Computed values

We ran PBE+D3 on perovskite RbMnF3 (space group Pm-3m) and found that its static relative permittivity is 9.8. Experimentally, it has a static permittivity of 8 (298 K, approximate, 100 Hz to 10 MHz, bridge method). When chalcopyrite CdSiAs₂ is calculated with r²SCANh, the static relative permittivity is 12.9. We ran RPBE on MgAl₂O₄ spinel and found that its static relative permittivity is 8.9. As measured, it has a static permittivity of 8.4 (spinel). We ran PBE0 on CaV₂O₆ (space group C2/m, No. 12) (remark: it relaxed far from the starting structure) and found that its static relative permittivity is 9.9. As measured, CaV2O6 (C2/m) has a static permittivity of 10.2 (monoclinic, ceramic, microwave frequency, 95.5% dense). We ran r2SCAN on 2H-SnS₂ and found that its static relative permittivity is 12.3. When SnS2 (P-3m1) is measured, the static permittivity is 6.2 (along c, infrared reflectivity). When MnNb2O6 (space group Pbcn) is calculated with PBEsol, the static relative permittivity is 28.3. When it is measured, the static permittivity is 22.4 (ceramic, microwave frequency). When fluorite-type BaF₂ is calculated with r²SCAN0, the static relative permittivity is 7.3. When it is measured, the static permittivity is 7.32 (292 K, 500 Hz to 100 GHz). We ran r2SCAN on NaBa4Sb3O12 (space group Im-3m) and found that its static relative permittivity is 22.7. Measurements on it find a static permittivity of 14.8 (cubic, at 1 MHz).